Simulation summary

Calculations on the MgTaRh2(100) surface (space group No. 139) (8.4 Å slab) with DFT-PBEsol yield an E_vac − E_F of 4.45 eV.
With DFT-PBEsol, we obtain for the Pd2AuCuSn4(10-10) surface (space group No. 164) (10.7 Å slab) an E_vac − E_F of 4.31 eV.
Calculations on the MgTi4Rh5(110) surface (space group No. 123) (6.6 Å slab) with DFT-PBEsol yield an E_vac − E_F of 4.40 eV.
Calculations on the Zr3NbGa2C2(11-20) surface (space group No. 156) (8.1 Å slab) with DFT-HSE06 yield an E_vac − E_F of 2.91 eV.
Calculations on the TaMn(110) surface (space group No. 221) (6.4 Å slab) with HISS yield an E_vac − E_F of 4.79 eV.
With r²SCAN+SOC, we obtain for the (10-10) surface of Sr2CaAg3 (space group P-3m1) (13.9 Å film) an E_vac − E_F of 2.72 eV.
With SCAN+rVV10, we obtain for the ZrNiCuSi2(100) surface (space group No. 119) (5.6 Å slab) an E_vac − E_F of 4.68 eV.
Calculations on the (11-20) surface of WMo2Ru3 (space group P-6m2) (6.9 Å film) with DFT-HSE06 yield an E_vac − E_F of 4.13 eV.
With DFT-PBEsol, we obtain for the TaMo(001) surface (space group No. 47) (11.4 Å slab) an E_vac − E_F of 4.80 eV.
With HISS, we obtain for the V3WCr(110) surface (space group No. 12) (8.7 Å slab) an E_vac − E_F of 3.66 eV.
With HISS+SOC, we obtain for the NiBi4(100) surface (space group No. 125) (9.7 Å slab) an E_vac − E_F of 3.88 eV.
Calculations on the copper diselenide(11-20) surface (space group No. 194) (9.5 Å slab) with DFT-PBEsol yield an E_vac − E_F of 5.13 eV.
Calculations on the SrLaAg2Ge2(11-20) surface (space group No. 164) (4.5 Å slab) with DFT-HSE06 yield an E_vac − E_F of 3.22 eV.
Calculations on the point defect V_S[0] (site 3 of 4) in a sheet of Hf2ZrS4Se2 (27-site supercell) with DFT (LDA) yield an E_vac − E_F of 5.19 eV.
With TASK, we obtain for the Sr2Pd(101) surface (space group No. 140) (7.6 Å slab) (remark: doubtful: the cell's symmetry or starting geometry may have kept it from a lower structure) an E_vac − E_F of 2.17 eV.
With DFT-r2SCAN, we obtain for the Cu7Al6(10-11) surface (space group No. 166) (4.1 Å slab) an E_vac − E_F of 4.43 eV.
Calculations on the Ti3TaIn2C2(11-20) surface (space group No. 156) (6.2 Å slab) with DFT-HSE06 yield an E_vac − E_F of 3.54 eV.
Calculations on the Nb6Mo(100) surface (space group No. 12) (5.1 Å slab) with DFT-HSE06 yield an E_vac − E_F of 4.03 eV.
Calculations on the AgZnGa(11-20) surface (space group No. 156) (5.8 Å slab) with r²SCAN+D3(BJ)-ATM yield an E_vac − E_F of 4.08 eV.
With DFT-r2SCAN, we obtain for the W4Mo5(110) surface (space group No. 139) (13.3 Å slab) an E_vac − E_F of 4.69 eV.
With MS1, we obtain for the Ti5S4(110) surface (space group No. 87) (19.7 Å slab) an E_vac − E_F of 3.39 eV.
With BEEF-vdW, we obtain for the Ba4Ag2O(100) surface (space group No. 11) (14.6 Å slab) an E_vac − E_F of 2.45 eV.
Calculations on the L12 TiPd3(311) surface (space group No. 221) (7.0 Å slab) with DFT-r2SCAN yield an E_vac − E_F of 4.45 eV.
With DFT-PBEsol, we obtain for the (010) surface of NiCu2Sn4 (space group C2/m) (8.2 Å film) an E_vac − E_F of 4.52 eV.